Rb2Si4O9 in P-1 | r²SCAN | theoretical Eg^dir 4.61 eV